{"compound": "InAlP2 (space group P-4m2) in which Sn replaces 3.12% of the Al atoms (3.4×10²⁰ cm⁻³)", "system": "ordered alloy, periodic array of neutral dopants, at the undoped r2SCAN lattice, no spin-orbit coupling", "method": "LAK on r2SCAN geometries", "remark": "not checked against measurements", "computed mean energy of the majority-spin impurity band in the gap (above the valence band edge) [eV]": 2.05, "computed bottom of the majority-spin impurity band in the gap (above the valence band edge) [eV]": 1.85, "computed top of the majority-spin impurity band in the gap (above the valence band edge) [eV]": 2.12, "filling of the majority-spin impurity band in the gap [%]": 99, "share on Sn of the majority-spin impurity band in the gap [%]": 30, "share on Sn's neighbors of the majority-spin impurity band in the gap [%]": 47}